- Ni1 Si1 Zr1 in #74: DFT (r2SCAN) density ρ 6.901 g/cm^3, average distance from each atom to its closest neighbor 2.604 angstrom, length of lattice vector a 4.932 angstrom, unit-cell parameter b 5.016 angstrom, c-axis lattice parameter 6.926 angstrom, average distance from the Zr site to its 16 nearest neighbors 2.933 angstrom
- Ba1 Cd1 Ir2 in #166: DFT (r2SCAN) density ρ 10.13 g/cm^3, average distance from each atom to its closest neighbor 2.742 angstrom, length of lattice vector a 4.635 angstrom, c-axis lattice parameter 16.76 angstrom, average distance from the Ir site to its 7 nearest neighbors 2.719 angstrom
- Ba1 O6 Os2 in #162: DFT-PBEsol density ρ 7.603 g/cm^3, average distance from each atom to its closest neighbor 2.025 angstrom, length of lattice vector a 5.332 angstrom, c-axis lattice parameter 5.445 angstrom, average distance from the Ba site to its 6 nearest neighbors 2.671 angstrom
- TiTe3 in Cmcm: rVV10 density ρ 6.248 g/cm^3, average distance from each atom to its closest neighbor 2.864 angstrom, length of lattice vector a 6.027 angstrom, unit-cell parameter b 20.07 angstrom, c-axis lattice parameter 3.785 angstrom, average Te-site bond length (first coordination sphere) 2.993 angstrom
- Au1 Zn1 Zr1 in #194: DFT (r2SCAN) density ρ 11.16 g/cm^3, average distance from each atom to its closest neighbor 2.729 angstrom, length of lattice vector a 4.561 angstrom, c-axis lattice parameter 5.841 angstrom, average distance from the Zn site to its 10 nearest neighbors 2.880 angstrom
- Ga2 Hf1 In3 Pd6 in #65: DFT (r2SCAN) density ρ 10.84 g/cm^3, average distance from each atom to its closest neighbor 2.695 angstrom, length of lattice vector a 4.504 angstrom, unit-cell parameter b 13.28 angstrom, c-axis lattice parameter 6.664 angstrom, average nearest-neighbor distance around Hf (CN = 8) 2.739 angstrom
- NaIrF6 in R-3m: DFT (r2SCAN) density ρ 5.110 g/cm^3, average distance from each atom to its closest neighbor 1.986 angstrom, length of lattice vector a 7.272 angstrom, c-axis lattice parameter 7.008 angstrom, average distance from the Na site to its 12 nearest neighbors 2.756 angstrom
- Ba2 Hf1 O4 in #139: DFT (r2SCAN) density ρ 7.339 g/cm^3, average distance from each atom to its closest neighbor 2.250 angstrom, length of lattice vector a 4.166 angstrom, c-axis lattice parameter 13.48 angstrom, average distance from the Hf site to its 6 nearest neighbors 2.090 angstrom
- Co1 Fe1 Ga1 V1 in #216, -1.6% equibiaxial strain in (001): DFT (r2SCAN) density ρ 8.504 g/cm^3, average distance from each atom to its closest neighbor 2.463 angstrom, smallest first-neighbour distance of gallium 2.463 angstrom, largest Ga–ligand distance in the first coordination shell 2.463 angstrom, out-of-plane strain normal to (001) 2.226 %
- Bi1 Nb1 O6 Pb2 in #123: DFT (r2SCAN) density ρ 8.879 g/cm^3, average distance from each atom to its closest neighbor 2.234 angstrom, length of lattice vector a 4.239 angstrom, c-axis lattice parameter 8.453 angstrom, average distance from the Bi site to its 6 nearest neighbors 2.183 angstrom
- TiW2Ir in P42/mmc: DFT (r2SCAN) density ρ 16.32 g/cm^3, average distance from each atom to its closest neighbor 2.549 angstrom, length of lattice vector a 5.022 angstrom, c-axis lattice parameter 4.904 angstrom, average distance from the W site to its 14 nearest neighbors 2.895 angstrom
- As1 In6 P4 Sb1 in #8: DFT (r2SCAN) density ρ 5.050 g/cm^3, average distance from each atom to its closest neighbor 2.585 angstrom, length of lattice vector a 22.21 angstrom, unit-cell parameter b 4.276 angstrom, c-axis lattice parameter 7.410 angstrom, conventional unit cell angle β 109.4 deg
- Hg4 Se5 Sn1 in #139: DFT (r2SCAN) density ρ 9.024 g/cm^3, average distance from each atom to its closest neighbor 2.841 angstrom, length of lattice vector a 4.073 angstrom, c-axis lattice parameter 29.19 angstrom, average distance from the Hg site to its 6 nearest neighbors 2.899 angstrom
- Ba2 S1 Se1 in #166: DFT-PBEsol density ρ 4.798 g/cm^3, average distance from each atom to its closest neighbor 3.202 angstrom, length of lattice vector a 4.552 angstrom, c-axis lattice parameter 22.32 angstrom, average distance from the Ba site to its 6 nearest neighbors 3.220 angstrom
- Cd1 Mg4 O6 Zn1 in #6: hybrid DFT (HSE06) density ρ 3.355 g/cm^3, average distance from each atom to its closest neighbor 1.984 angstrom, length of lattice vector a 5.637 angstrom, unit-cell parameter b 5.649 angstrom, c-axis lattice parameter 5.766 angstrom, conventional unit cell angle β 90.08 deg
- Ag2 Cu1 Zn1 in #12: DFT (r2SCAN) density ρ 9.479 g/cm^3, average distance from each atom to its closest neighbor 2.729 angstrom, length of lattice vector a 9.003 angstrom, unit-cell parameter b 2.844 angstrom, c-axis lattice parameter 4.809 angstrom, conventional unit cell angle β 101.2 deg
- Sr2LuAsO6 in C2/m: DFT (r2SCAN) density ρ 6.863 g/cm^3, average distance from each atom to its closest neighbor 2.023 angstrom, length of lattice vector a 9.732 angstrom, unit-cell parameter b 5.619 angstrom, c-axis lattice parameter 5.651 angstrom, conventional unit cell angle β 125.3 deg
- O8 Pb1 Zr3 in #215: DFT (r2SCAN) density ρ 7.301 g/cm^3, average distance from each atom to its closest neighbor 2.116 angstrom, length of lattice vector a 5.174 angstrom, average distance from the Pb site to its 4 nearest neighbors 2.065 angstrom
- Cd3 S2 Se4 Sn3 in #164: DFT (r2SCAN) density ρ 6.163 g/cm^3, average distance from each atom to its closest neighbor 2.872 angstrom, length of lattice vector a 4.079 angstrom, c-axis lattice parameter 20.07 angstrom, average distance from the Cd site to its 6 nearest neighbors 2.811 angstrom
- Cu1 Sb1 in #225: DFT (r2SCAN) density ρ 7.889 g/cm^3, average distance from each atom to its closest neighbor 2.692 angstrom, length of lattice vector a 5.383 angstrom, average distance from the Cu site to its 6 nearest neighbors 2.692 angstrom
- O4 Pb3 in #14: rVV10 density ρ 8.544 g/cm^3, average distance from each atom to its closest neighbor 2.228 angstrom, length of lattice vector a 8.353 angstrom, unit-cell parameter b 5.325 angstrom, c-axis lattice parameter 6.041 angstrom, conventional unit cell angle β 97.36 deg; vs measured: O4 Pb3 (P42/mbc): density = 9.05 g/cm³ (powder)
- Ag2 Al1 Sr1 in #160: DFT (r2SCAN) density ρ 5.405 g/cm^3, average distance from each atom to its closest neighbor 2.827 angstrom, length of lattice vector a 4.580 angstrom, c-axis lattice parameter 16.76 angstrom, average distance from the Al site to its 10 nearest neighbors 3.015 angstrom
- O8 Sb2 Sn1 Sr1 in #12: DFT (r2SCAN) density ρ 5.250 g/cm^3, average distance from each atom to its closest neighbor 1.941 angstrom, unit-cell parameter b 5.934 angstrom, c-axis lattice parameter 7.595 angstrom, average distance from the Sb site to its 4 nearest neighbors 1.882 angstrom
- Mo1 O6 Sr3 in #12: hybrid DFT (HSE06) density ρ 5.104 g/cm^3, average distance from each atom to its closest neighbor 2.086 angstrom, c-axis lattice parameter 5.966 angstrom, conventional unit cell angle β 123.4 deg, average Sr-site bond length (first coordination sphere) 2.506 angstrom
- Ag1 Al1 Au1 Y1 in #216: DFT (r2SCAN) density ρ 8.943 g/cm^3, average distance from each atom to its closest neighbor 2.938 angstrom, length of lattice vector a 6.786 angstrom, average distance from the Al site to its 8 nearest neighbors 2.938 angstrom
- Ta4Pd5Au in Cmmm: DFT (r2SCAN) density ρ 14.99 g/cm^3, average distance from each atom to its closest neighbor 2.781 angstrom, length of lattice vector a 4.012 angstrom, unit-cell parameter b 20.06 angstrom, c-axis lattice parameter 3.999 angstrom, average distance from the Au site to its 12 nearest neighbors 2.870 angstrom
- Al4 In1 N5 in #119: DFT (r2SCAN) density ρ 4.289 g/cm^3, average distance from each atom to its closest neighbor 1.924 angstrom, length of lattice vector a 3.172 angstrom, c-axis lattice parameter 22.53 angstrom, average distance from the N site to its 4 nearest neighbors 1.949 angstrom
- Ga2 Pd1 in #225: DFT (r2SCAN) density ρ 7.868 g/cm^3, average distance from each atom to its closest neighbor 2.564 angstrom, length of lattice vector a 5.921 angstrom, average distance from the Ga site to its 4 nearest neighbors 2.564 angstrom
- TaPd6Al in P4/mmm: DFT (r2SCAN) density ρ 11.83 g/cm^3, average distance from each atom to its closest neighbor 2.750 angstrom, length of lattice vector a 3.905 angstrom, c-axis lattice parameter 7.787 angstrom, average distance from the Pd site to its 12 nearest neighbors 2.759 angstrom
- Ba3Pb2SnS6 in C2: hybrid DFT (HSE06) density ρ 5.241 g/cm^3, average distance from each atom to its closest neighbor 2.877 angstrom, length of lattice vector a 7.606 angstrom, unit-cell parameter b 13.28 angstrom, c-axis lattice parameter 7.558 angstrom, conventional unit cell angle β 109.2 deg
- La2CdCu in Amm2: DFT-PBEsol density ρ 7.186 g/cm^3, average distance from each atom to its closest neighbor 2.980 angstrom, length of lattice vector a 4.629 angstrom, unit-cell parameter b 3.750 angstrom, c-axis lattice parameter 12.08 angstrom, average distance from the Cd site to its 9 nearest neighbors 3.132 angstrom
- As2 Nb1 Ni1 Sr1 in #119: DFT (r2SCAN) density ρ 6.200 g/cm^3, average distance from each atom to its closest neighbor 2.668 angstrom, length of lattice vector a 3.983 angstrom, c-axis lattice parameter 13.13 angstrom, average distance from the Nb site to its 4 nearest neighbors 2.504 angstrom